Calculated properties

α-cristobalite SiO<sub>2</sub>(101) with a single-silanol density of 4.9 nm⁻², band of the bend of CH bonded to two C and Hf (mixed with the C-C stretch of CH bonded to two C and Hf; skeletal bend at Hf bonded to six C and two O; the 4th highest in wavenumber of 7 such; one mode per cell) at the reacting site after the step O-H* + Hf(MeCp)2Me(OMe) → O-Hf(MeCp)Me(OMe)* + MeCpH, cell area 1.6 nm² by rev-vdW-DF2 (remark: not checked against measurements; the product may have lower forms) → surface-normal component of the infrared intensity per cell 0.4 km/mol